Computed values

With r2SCAN+rVV10, we obtain for tetragonal cesium cobalt manganese fluoride (Cs$_2$CoMnF$_6$) (I4/mmm) a net spin moment of 0.20 μB/atom. In experiments on Cs2CoMnF6 (12R, R-3m), the saturation moment per atom is 0.199 μB.